trigonal Ge3Si3N8 (space group P31c), neutral nitrogen vacancy defect (VN) (next to 1 Ge and 2 Si), calculated in a cell of 28 atoms
functional: DFT (PBEsol)
remark: doubtful
total magnetic moment per cell: 0.500 μB
maximum site-projected spin moment: 0.069 μB

hexagonal WNbS4 (space group P-6m2), vanadium replacing niobium, on 1 of 4 sublattice sites
functional: DFT (r2SCAN)
remark: doubtful
total magnetic moment per cell: 2.168 μB

orthorhombic Mo3WS8 (space group Pmm2), neutral molybdenum interstitial (Mo(i)), calculated in a cell of 24 atoms
functional: r2SCAN+D3(BJ)
remark: doubtful: the moment doesn't fit the electron count, so bands are partly filled on this k-mesh
total magnetic moment per cell: 0.867 μB
maximum site-projected spin moment: 0.273 μB

tetragonal AlIn5P6 (space group P-4m2), neutral phosphorus vacancy defect (VP) (site 2 of 3), calculated in a cell of 24 atoms
functional: DFT (PBE)
remark: doubtful: the moment doesn't fit the electron count, so bands are partly filled on this k-mesh
total magnetic moment per cell: 0.846 μB
maximum site-projected spin moment: 0.132 μB

tetragonal ZnCu2GeTe4 (space group I-42m), manganese replacing copper (MnCu), on 1 of 8 sublattice sites
functional: DFT (LDA)
remark: doubtful: the moment doesn't fit the electron count, so bands are partly filled on this k-mesh
total magnetic moment per cell: 4.407 μB
maximum site-projected spin moment: 4.491 μB

tetragonal PtK2Cl4 (space group P4/mmm), neutral chlorine vacancy defect (VCl), calculated in a cell of 28 atoms
functional: r2SCAN+D3(BJ)-ATM
total magnetic moment per cell: 1 μB
maximum site-projected spin moment: 0.469 μB

2H-MoS2 (space group P63/mmc), neutral Mo vacancy, 24-atom cell
functional: PBE+D3(BJ)
remark: doubtful: the moment doesn't fit the electron count, so bands are partly filled on this k-mesh
total magnetic moment per cell: 1.836 μB
maximum site-projected spin moment: 0.244 μB

BN (space group P3m1, #156), substitutional zinc on the boron site (site 1 of 2), under +1% of biaxial strain in the (0001) plane, 1 in 18
functional: rev-vdW-DF2
total magnetic moment per cell: 1 μB
maximum site-projected spin moment: 0.178 μB

calcite-type FeBO3, neutral boron on the iron site (BFe), calculated in a cell of 40 atoms
functional: PW91+U
total magnetic moment per cell: 5 μB
maximum site-projected spin moment: 4.250 μB

AuBr, selenium replacing bromine (SeBr) in a sheet, on 1 of 18 sublattice sites
functional: DFT (PBEsol)
remark: doubtful
total magnetic moment per cell: 0.497 μB
maximum site-projected spin moment: 0.145 μB

trigonal GaIn3Se4 (space group P3m1), neutral gallium vacancy defect (VGa), calculated in a cell of 32 atoms
functional: PBE+D3(BJ)
remark: doubtful: the moment doesn't fit the electron count, so bands are partly filled on this k-mesh
total magnetic moment per cell: 0.778 μB
maximum site-projected spin moment: 0.066 μB

Co8GeSi7 (space group R3), Ru substituting for Co (site 3 of 4), 12.5% Ru
functional: DFT (PBE)
remark: doubtful: the moment doesn't fit the electron count, so bands are partly filled on this k-mesh
total magnetic moment per cell: 0.832 μB
maximum site-projected spin moment: 0.190 μB

ferroelectric orthorhombic ZrO2, nitrogen replacing oxygen (NO) (3-fold site), on 1 of 16 sublattice sites
functional: DFT (r2SCAN)
total magnetic moment per cell: 1 μB

zinc-blende AlSb, neutral aluminum vacancy defect (VAl), calculated in a cell of 32 atoms
functional: DFT (PBE)
remark: doubtful: the moment doesn't fit the electron count, so bands are partly filled on this k-mesh
total magnetic moment per cell: 1.849 μB
maximum site-projected spin moment: 0.114 μB

monoclinic Zr3Hf3N4O6 (space group Cm), silicon replacing nitrogen (SiN) (site 4 of 4), on 1 of 8 sublattice sites
functional: DFT (PBE)
remark: doubtful: the moment doesn't fit the electron count, so bands are partly filled on this k-mesh
total magnetic moment per cell: 0.520 μB
maximum site-projected spin moment: 0.033 μB

hexagonal Sn3Zn2O8 (space group P6_3mc), neutral zinc vacancy defect (VZn) (4-fold site), calculated in a cell of 26 atoms
functional: DFT (PBEsol)
total magnetic moment per cell: 2 μB
maximum site-projected spin moment: 0.360 μB

willemite-II Si3N4, neutral silicon vacancy defect (VSi), calculated in a cell of 28 atoms
functional: DFT (r2SCAN)
total magnetic moment per cell: 4 μB

rhombohedral Al5ScN6 (space group R3), lead replacing scandium (PbSc), on 1 of 4 sublattice sites
functional: DFT (LDA)
total magnetic moment per cell: 0.924 μB
maximum site-projected spin moment: 0.156 μB

buetschliite (CaK2C2O6), strontium replacing potassium (SrK), Sr doping level: 25%
functional: DFT (r2SCAN)
total magnetic moment per cell: 1 μB
maximum site-projected spin moment: 0.178 μB

tetragonal WSrO4, neutral tungsten vacancy defect (VW), calculated in a cell of 24 atoms
functional: DFT (PBEsol)
total magnetic moment per cell: 6 μB
maximum site-projected spin moment: 1.267 μB

tetragonal Pt2Ti2GeSi (space group P-4m2), arsenic replacing germanium (AsGe), on 1 of 4 sublattice sites
functional: hybrid DFT (HSE06)
remark: doubtful
total magnetic moment per cell: 0.495 μB
maximum site-projected spin moment: 0.055 μB

ScInN2 (space group R-3m), neutral In vacancy, 28-atom cell
functional: WC
remark: doubtful
total magnetic moment per cell: 0.271 μB
maximum site-projected spin moment: 0.039 μB

rhombohedral HgCdTe2 (space group R3m), antimony replacing tellurium (SbTe) (next to 3 Cd and 1 Hg), on 1 of 14 sublattice sites
functional: rev-vdW-DF2
remark: doubtful
total magnetic moment per cell: 0.002 μB
maximum site-projected spin moment: 0.000 μB

Hf2SnSiO8 (space group I-4m2), neutral Hf vacancy (4-fold site), 48-atom cell
functional: DFT (PBE)
total magnetic moment per cell: 4 μB
maximum site-projected spin moment: 0.348 μB

trigonal YLaO3 (space group P3m1), nitrogen replacing oxygen (NO) (site 7 of 9), N doping level: 11.1%
functional: DFT (PBE)
remark: doubtful: the moment doesn't fit the electron count, so bands are partly filled on this k-mesh
total magnetic moment per cell: 0.510 μB
maximum site-projected spin moment: 0.259 μB

La3AgGeS7 (space group P63), neutral La vacancy, 24-atom cell
functional: DFT (PBEsol)
remark: doubtful: the moment doesn't fit the electron count, so bands are partly filled on this k-mesh
total magnetic moment per cell: 0.531 μB
maximum site-projected spin moment: 0.081 μB

tetragonal SiC (space group I-4m2), gallium replacing silicon (GaSi), -1.2% biaxial strain in the (001) plane, 1/16 doping
functional: DFT (PBE)
remark: doubtful
total magnetic moment per cell: 0.092 μB
maximum site-projected spin moment: 0.006 μB

beta-Sn3N4, carbon replacing nitrogen (CN) (site 1 of 2), C doping level: 12.5%
functional: LAK
remark: doubtful
total magnetic moment per cell: 0.429 μB
maximum site-projected spin moment: 0.242 μB

tetragonal LiBr (space group I4/mmm), sulfur replacing bromine (SBr), +2% biaxial strain in the (001) plane, 1/16 doping
functional: DFT (PBE)
total magnetic moment per cell: 1 μB
maximum site-projected spin moment: 0.385 μB

orthorhombic CsI3 (space group Pnma), sulfur replacing iodine (SI) (4-fold site), on 1 of 24 sublattice sites
functional: DFT (r2SCAN)
total magnetic moment per cell: 1 μB
maximum site-projected spin moment: 0.281 μB

tetragonal ZnMgCl4 (space group P-4m2), selenium replacing chlorine (SeCl) (next to 2 Zn), Se doping level: 6.25%
functional: r2SCAN+D3(BJ)
total magnetic moment per cell: 0.999 μB
maximum site-projected spin moment: 0.544 μB

tetragonal Al2ZnS4 (space group I-4), germanium replacing aluminum (GeAl) (site 1 of 2), Ge doping level: 10%
functional: r2SCAN+D3(BJ)
total magnetic moment per cell: 1 μB
maximum site-projected spin moment: 0.192 μB